First-principles data

## bare Rh(111), C atom (bonded to H, 2 C and Mg; one of 5 alike) of intact adsorbed MgCp2, coverage 1.01 per nm²
r²SCAN on r²SCAN+rVV10 geometries results
remark: partly dissociated, with a bond stretched by over 18%; at best metastable, as a reacted form is lower; a charge-transfer final state, so the main line may lie higher
Bader charge of C (with the core hole, counting its charge): -1.30 e
adsorbate's gain of Bader electrons with the core hole (which overstates the charge transfer): 0.69

## a-In–Ga–Zn–O with cation ratio In:Ga:Zn = 1:3:6, Zn atom (bonded to 4 O; to 5 O without the defect; 3.12 Å from the defect) at an O vacancy holding one H (charge -1; as H on metal; the missing O was bonded to 1 In, 1 Ga and 1 Zn; nearest metals Ga at 2.1 Å, Zn at 2.3 Å, Zn at 3.1 Å, In at 3.4 Å and Zn at 3.5 Å)
r²SCAN results
remark: not checked against measurements; a learned potential made the glass; it may ionize in a larger cell; metals trap two of the electrons, and in HSE06 such forms are almost never as stable as charge +1; without the cell's charged background, about 0.2 eV higher per unit of positive charge; with the core hole its sign may differ
initial-state Zn 1s binding-energy shift (relative to its element's mean in the defect-free film): -0.14 eV
initial-state Zn 1s binding-energy shift (relative to the same atom without the defect): -0.24 eV

## bare anatase TiO2(101), ordered monolayer of the amine C12H27N (R-NH2 → RNH2*, R = dodecyl), 5.17 molecules per nm², 2 per cell
optB88-vdW on rev-vdW-DF2 geometries results
remark: not checked against measurements
reaction energy per molecule (from the uncoated surface and the gas, negative if favourable): -2.51 eV

## Ru(dmbd) adsorbed on Ru(10-11), dmbd: 2,3-dimethylbutadiene
rev-vdW-DF2 results
remark: this method missed its lab check
formation energy (against Ru(s), CH4(g) and H2(g)): 4.10 eV

## N on O's site in amorphous Ga-Zn oxide (Ga:Zn = 2:1), at an O site originally bonded to Ga at 1.89 Å, Ga at 1.93 Å, Ga at 1.96 Å
HSE06 results
remark: a learned potential made the glass; not checked against measurements, and a related check on crystals missed; a single hole may be bound too weakly; one site in one model; includes a lasting rearrangement of the glass
transition level below conduction band (+1/0): 1.26 eV
transition level below conduction band (0/-1): 1.70 eV
transition level above valence band (+1/0): 1.48 eV
transition level above valence band (0/-1): 1.04 eV

## polar Pca2₁ phase of HfO2 with 6.25 cat.% Si, fully relaxed, one Hf30Si2O64 special quasirandom structure (SQS), single-domain, x_1 along the long axis and x_3 along P, with P referenced to fluorite
r²SCAN+rVV10 results
remark: not checked against measurements
piezoelectric constant e33: -1.93 C/m²
piezoelectric constant e31: -2.50 C/m²
piezoelectric constant e32: -1.57 C/m²
piezoelectric constant e15: -0.60 C/m²
piezoelectric constant e24: 0.74 C/m²

## m-HfO2, H substitutional on O (H_O), H relaxed away from the three-coordinate oxygen site, -1 charge state, 1×10²⁰ defects per cm³, electron–phonon scattering not included
r²SCAN + T-matrix and Boltzmann transport results
remark: this method missed its lab check on dopants that give free carriers; the defect's scattering is probably a little low; the change in the bonds probably reaches beyond the atoms calculated; the host's anharmonic force constants fit less well than usual
mean phonon-defect scattering rate from the force-constant change alone (1.5 THz): 13 ns⁻¹
mean phonon-defect scattering rate from the force-constant change alone (2 THz): 88 ns⁻¹
mean phonon-defect scattering rate from the force-constant change alone (3 THz): 76 ns⁻¹
mean phonon-defect scattering rate from the force-constant change alone (4 THz): 68 ns⁻¹
mean phonon-defect scattering rate from the force-constant change alone (6 THz): 83 ns⁻¹
mean phonon-defect scattering rate from the force-constant change alone (8 THz): 100 ns⁻¹

## the aqueous cleavage of the Si-O bond of Si(OH)3-OZr(OH)3 (a cluster model of a silicate of Zr) by H3PO4, 3 further explicit waters, etchant at 1 mol/L, associative path
PBE0-D3(BJ)/SMD//B3LYP-D4 results
remark: this method missed its lab check; the metal has fewer neighbors than in many solids, so may react far more easily than its film; the metal may hold too few waters; forms with a further bridge, which can be much lower, were left out
Gibbs energy barrier at 25 °C (largest rise from the reactants or any minimum reached first): 74.4 kJ/mol
log10 of the Eyring rate per bond in s⁻¹ (25 °C, 1 mol/L of etchant): -0.2

## the reaction C2H2* → 2 CH* on Hf/N-terminated HfN(100)
harmonic transition-state theory on rev-vdW-DF2 results
remark: this method missed its lab check on barriers; the program warned about an electronic state
log10 of the forward rate constant in s⁻¹ (200 °C): -13.6
log10 of the forward rate constant in s⁻¹ (300 °C): -9.0
log10 of the forward rate constant in s⁻¹ (400 °C): -5.8
log10 of the backward rate constant in s⁻¹ (300 °C, per site at unit coverages): 4.2
log10 of the reaction probability per collision from the gas (300 °C): -9.9

## B-Ta2O5 (space group C2/c), Cu substitutional on Ta (Cu_Ta)
HSE06 results
remark: less sure for a partly filled d or f shell; the host's gap is unsure; this method missed its lab check
transition level above valence band (-2/-3): 1.82 eV
transition level below conduction band (-2/-3): 2.94 eV

## wurtzite ZnO (space group P63mc), Mn on Zn's site, charge +1, spin 2, about Cs symmetry, nucleus: Zn with 4 O at 1.95 to 2.02 Å, 3.26 Å from the atom with the most spin, mean of 2 alike
DD-PBE0 on HSE06 geometries results
remark: the isotropic part lacks core polarization
isotropic ⁶⁷Zn hyperfine coupling a: 1.76 MHz
axial ⁶⁷Zn hyperfine coupling b (A∥ = a + 2b): 0.20 MHz

## α-Al2O3 (space group R-3c), Ir substitutional on Al (Ir_Al), total spin moment of 2 μB in the -2 charge state and 1 μB in the -3 charge state
HISS results
remark: one charge is never the lowest (negative U); the spin is unsure; this method missed its lab check
transition level above valence band (-2/-3): 7.94 eV
transition level below conduction band (-2/-3): 1.50 eV

## H-terminated Si0.5Ge0.5(100)-(2×1) (one H per dimer atom), surface Si atom (bonded to Si and 2 Ge, and to O of the adsorbate; level with the adsorbate-free surface's top heavy atom) beside reacted benzaldehyde (turned into C7H7O (with H from the slab, on Si)), adsorbate coverage of 0.82 per nm²
r²SCAN+rVV10 results
remark: one random arrangement of the alloy; other products may be lower
bond length Si-Si: 2.36 Å
shortest bond length Si-Ge: 2.41 Å
longest bond length Si-Ge: 2.46 Å
bond length Si-O (to the adsorbate): 1.65 Å

## TiSi(210) surface reaction CH2C* → CHC* + H* (Si-terminated slab, cell edges b < c < a)
harmonic transition-state theory on r²SCAN+rVV10//rev-vdW-DF2 results
remark: the same calculation in rev-vdW-DF2 missed its lab check on barriers
log10 of the forward rate constant in s⁻¹ (200 °C): 3.1
log10 of the forward rate constant in s⁻¹ (300 °C): 4.8
log10 of the forward rate constant in s⁻¹ (400 °C): 6.1
log10 of the backward rate constant in s⁻¹ (300 °C, per site at unit coverages): 6.9

## clean Si(001)-2×1, band of the Si-Si stretch of SiH3 bonded to Si (mixed with the motion of the slab's own bonds; one mode per cell) at the reacting site after the step SiH4(g) → SiH3* + H* (at the two atoms of one dimer (bare Si and bare Si)), 2.4 nm² cell
r²SCAN+rVV10 results
remark: not checked against measurements; this method's intensities are noisy on Si and Ge, and weak ones by twofold or more; the product may have lower forms
infrared intensity (per cell, field normal to the surface): 0.3 km/mol

## a-In–Ga–Zn–O with cation ratio In:Ga:Zn = 5:1:6, O atom (bonded to 1 Ga and 3 Zn; 3.99 Å from the defect) at an O vacancy holding one H (charge -1; as H on metal; the missing O was bonded to 1 In, 1 Ga and 2 Zn; nearest metals Zn at 2.0 Å, In at 2.1 Å, Zn at 2.3 Å, Ga at 2.4 Å and Zn at 2.9 Å)
r²SCAN results
remark: not checked against measurements; a learned potential made the glass; it may ionize in a larger cell; metals trap two of the electrons, and in HSE06 such forms are almost never as stable as charge +1; without the cell's charged background, about 0.2 eV higher per unit of positive charge; with the core hole its sign may differ
initial-state O 1s binding-energy shift (relative to its element's mean in the defect-free film): 0.03 eV
initial-state O 1s binding-energy shift (relative to the same atom without the defect): -0.25 eV

## Cu2O(100) with 5.6 bridging OH per nm² (a model of copper's native oxide), reaction Ru(EtCp)(dmpd) → C14H19Ru* + H* (by C-H scission; Ru(EtCp)(dmpd) = (2,4-dimethylpentadienyl)(ethylcyclopentadienyl)ruthenium), 1.43 nm² cell, gas at 10 Pa
transition-state theory on optB88-vdW//r²SCAN+rVV10 results
remark: r2SCAN+rVV10 missed its lab check on sticking probabilities; a by-product's leaving isn't counted; crowded by its periodic images; the product can fall back, so it assumes a further step that takes 1 s; with estimated vibrations
log10 of the net rate per site in s⁻¹, ignoring competing reactions (150 °C): -15.3
log10 of the net rate per site in s⁻¹, ignoring competing reactions (250 °C): -15.2
log10 of the net rate per site in s⁻¹, ignoring competing reactions (350 °C): -15.2
log10 of the net rate per site in s⁻¹, ignoring competing reactions (450 °C): -15.1

## BPSG with an atomic ratio B:P:Si = 3:2:14 (modeled as Si28B6P4O75), reaction P-O + HF → P-F + H-O of one molecule with one P-O bond, at one 1.57 Å bond picked for a low transition state and for a low product, with the attacked P bonded to 4 O, and the leaving O to 1 P and 1 Si at an angle of 151° to the bond
r²SCAN+rVV10 results
remark: the glass is a bond-switching model
zero-point correction to the energy of the molecule beside the bond before it reacts (relative to the free gas and the empty glass): 0.08 eV
zero-point correction to the reaction energy (from the free gas and the empty glass): 0.10 eV

## reaction AlH(N(CH3)2)2* → Al(N(CH3)2)2* + H* on Al-terminated RuAl(100)
r²SCAN+rVV10//rev-vdW-DF2 results
remark: the same calculation in rev-vdW-DF2 missed its lab check
activation barrier from the adsorbed reactant: 1.46 eV
energy of the transition state relative to the gas-phase reactant: -2.14 eV

## short-circuited Mo(110)/Pca2_1-Hf0.5Zr0.5O2(001)/Mo(110) heterostructure, 8 cation planes thick, ordered alloy, bcc Mo strained to fit the film, abrupt single-domain model, polarization counted from cubic fluorite, with 1/2 O removed and 1/2 F added for each outermost cation at its top interface
TASK on r²SCAN+rVV10 geometries results
remark: not checked against measurements; such voltages were far off in lab checks, mostly with the wrong sign
built-in voltage (top electron barrier minus bottom, at zero displacement field): 0.00 V

## non-crystalline In2O3, O atom (neighbours In at 2.08 Å (which has 6 O), In at 2.15 Å (5 O), In at 2.16 Å (5 O), In at 2.26 Å (6 O)), defect-free quenched configuration #1
HSE06 ΔSCF on r²SCAN geometries results
remark: not checked against measurements; a learned potential made the glass
core-level O 1s binding-energy shift (relative to its element's mean in the defect-free film): -0.07 eV

## gas-phase oxidative addition of HCl to PtCl2(CO) to form PtHCl3(CO)
transition-state theory with Eckart tunneling on ωB97M-V//ωB97X-D3(BJ) results
remark: this method missed its lab check on rates; may be far slower at low pressure
log10 of the reaction probability per collision (100 °C, high-pressure limit): -6.4
log10 of the reaction probability per collision (200 °C, high-pressure limit): -5.8
log10 of the reaction probability per collision (300 °C, high-pressure limit): -5.5
log10 of the reaction probability per collision (400 °C, high-pressure limit): -5.2

## neutral N atom interacting with a neutral Sr atom in vacuum, Φ = V/VC, with VC the bare-nucleus Coulomb repulsion, lowest electronic state found
scalar-relativistic r²SCAN results
remark: not checked against measurements
screening function (0.15 Å apart): 0.348
screening function (0.2 Å apart): 0.270
screening function (0.25 Å apart): 0.219
screening function (0.3 Å apart): 0.175
screening function (0.35 Å apart): 0.140
screening function (0.4 Å apart): 0.112

## slab model of the orthorhombic Pca21 Hf0.5Zr0.5O2 (011) surface (free-standing, 8 cation layers), polar axis c, Hf and Zr in alternate planes, with 1 × (O replaced by N on the positive face and O replaced by F on the negative face) per 37 Å² cell
r²SCAN+rVV10 results
remark: not checked against measurements; rough, as the bare film leaves this phase
energy change from the bare film (per pair of charges put on the faces, taking up HF and NH3 and giving off H2O, negative if favorable): 1.669 eV